LiAg₂SbS₄ [I-42m] / DFT-HSE06 / computed band gap 1.60 eV
gold iridium oxide AuIr₃O₈ [Cmmm] / DFT-r2SCAN / computed band gap 0.00 eV
CaCu2O4 [I41/a] / r2SCANh / computed band gap 1.90 eV
RbCuSe [P63/mmc] / DFT-HSE06 / computed band gap 1.32 eV